Calculated properties

When BaSiB2Se6 (P1) is calculated with r2SCAN, the largest thickness-shear coupling k² is 6.3 %, the largest effective transverse piezoelectric coefficient of a clamped film is 0.56 C/m2 and the maximum thin-film energy harvesting figure of merit is 3.2 GPa. We ran r2SCAN+rVV10 and r2SCAN on LiC5H3O4N2·H2O (P1) and found that its largest thickness-shear coupling k² is 7.5 %, its largest effective transverse piezoelectric coefficient of a clamped film is 0.44 C/m2 and its maximum thin-film energy harvesting figure of merit is 4.6 GPa. When Ag3VSe2S2 (Cmm2) is calculated with r2SCAN+rVV10 and r2SCAN, the largest thickness-shear coupling k² is 2.8 %, the largest effective transverse piezoelectric coefficient of a clamped film is 0.15 C/m2 and the maximum thin-film energy harvesting figure of merit is 0.39 GPa. We ran r2SCAN on half-Heusler YNiBi and found that its largest thickness-shear coupling k² is 0.6 %, its largest effective transverse piezoelectric coefficient of a clamped film is 0.29 C/m2 and its maximum thin-film energy harvesting figure of merit is 0.4 GPa. When KZn4Sb3O12 (R3) is calculated with r2SCAN, the largest thickness-shear coupling k² is 2.7 %, the largest effective transverse piezoelectric coefficient of a clamped film is 0.64 C/m2 and the maximum thin-film energy harvesting figure of merit is 5.2 GPa. When CuAlCr4Se8 (F-43m) is calculated with r2SCAN and HSE06, the largest thickness-shear coupling k² is 0.0 %, the largest effective transverse piezoelectric coefficient of a clamped film is 0.01 C/m2 and the maximum thin-film energy harvesting figure of merit is 0 GPa. We ran r2SCAN+rVV10 and r2SCAN on CdIn2SiAs4 (I-42m) and found that its largest thickness-shear coupling k² is 0.1 %, its largest effective transverse piezoelectric coefficient of a clamped film is 0.09 C/m2 and its maximum thin-film energy harvesting figure of merit is 0.1 GPa. We ran r2SCAN+rVV10 and r2SCAN on Au3VSe4 (P-43m) and found that its largest thickness-shear coupling k² is 3.7 %, its largest effective transverse piezoelectric coefficient of a clamped film is 0.28 C/m2 and its maximum thin-film energy harvesting figure of merit is 0.88 GPa. We ran r2SCAN+rVV10 and r2SCAN on Ag2HgGeTe3S (Cm) and found that its largest thickness-shear coupling k² is 17.4 %, its largest effective transverse piezoelectric coefficient of a clamped film is 0.84 C/m2 and its maximum thin-film energy harvesting figure of merit is 4.8 GPa. We ran r2SCAN+rVV10 and HSE06 on MnGaAlSe4 (I-4) and found that its largest thickness-shear coupling k² is 0.6 %, its largest effective transverse piezoelectric coefficient of a clamped film is 0.15 C/m2 and its maximum thin-film energy harvesting figure of merit is 0.31 GPa. When SnNbO4 (Cm) is calculated with r2SCAN, the largest thickness-shear coupling k² is 3.9 %, the largest effective transverse piezoelectric coefficient of a clamped film is 2.19 C/m2 and the maximum thin-film energy harvesting figure of merit is 14.6 GPa. When Zr2Pd2InBi (I-42d) is calculated with r2SCAN, the largest thickness-shear coupling k² is 0.0 %, the largest effective transverse piezoelectric coefficient of a clamped film is 0.04 C/m2 and the maximum thin-film energy harvesting figure of merit is 0.01 GPa. We ran r2SCAN+rVV10 and r2SCAN on HgCd2Se2S (Cmc21) and found that its largest thickness-shear coupling k² is 5.2 %, its largest effective transverse piezoelectric coefficient of a clamped film is 0.53 C/m2 and its maximum thin-film energy harvesting figure of merit is 2.4 GPa. When beta-silver aluminum oxide is calculated with r2SCAN, the largest thickness-shear coupling k² is 6.5 %, the largest effective transverse piezoelectric coefficient of a clamped film is 0.71 C/m2 and the maximum thin-film energy harvesting figure of merit is 7.1 GPa. We ran r2SCAN on SrB4S7 (Pmn21) and found that its largest thickness-shear coupling k² is 0.1 %, its largest effective transverse piezoelectric coefficient of a clamped film is 0.05 C/m2 and its maximum thin-film energy harvesting figure of merit is 0.02 GPa. We ran r2SCAN+rVV10 and r2SCAN on Ba3Sr3As4P2 (P-62m) and found that its largest thickness-shear coupling k² is 1.2 %, its largest effective transverse piezoelectric coefficient of a clamped film is 0.21 C/m2 and its maximum thin-film energy harvesting figure of merit is 0.5 GPa.